r2SCAN+rVV10 predicts that the antipolar Pbca polymorph of ZrO2 co-substituted with aluminum (6.25% of metal sites) and silicon (3.12% of metal sites) and compensated by oxygen vacancies (1.56% of oxygen sites) (relaxed lattice parameters and positions (zero stress), one Zr29Al2SiO63 SQS, no configurational averaging) has an effective coordination number of O of 3.2 and a mean interatomic distance from O to its bonded neighbors of 2.096 Å.

r2SCAN+rVV10 gives ZnO (wurtzite), Na content 8.33% and B content 8.33% of cation sites (relaxed lattice parameters and positions (zero stress), one Zn40Na4B4O48 SQS, no configurational averaging) an effective coordination number of O of 3.1 and a mean interatomic distance from O to its bonded neighbors of 1.816 Å.